Simulation summary

Ti2WZrC4 (I-4m2, tetragonal) by DFT (PBE) (remark: doubtful: it includes the strain energy of another functional's geometry) → formation energy per atom -0.66 eV/atom
TiZrN2 (P-6m2, hexagonal) by r2SCAN meta-GGA → formation energy per atom -1.80 eV/atom
Ba2Mg4BiAs3 (Cm) by DFT-LDA → formation energy per atom -0.88 eV/atom
MoWTaC2 (R3m, rhombohedral) by DFT (PBEsol) → formation energy per atom -0.17 eV/atom
CdGeO3 ilmenite (R-3, rhombohedral) by DFT (PBEsol) → formation energy per atom -1.55 eV/atom
AlTaN2 (P3m1, trigonal) by DFT-LDA (remark: doubtful: it includes the strain energy of another functional's geometry) → formation energy per atom -1.19 eV/atom
Au5Cd (F-43m, cubic) by SCAN (remark: doubtful: it includes the strain energy of another functional's geometry) → formation energy per atom -0.01 eV/atom
AlPbGeH (P3m1, trigonal) by PET-OMAD-S (machine-learned potential) → formation energy per atom 0.14 eV/atom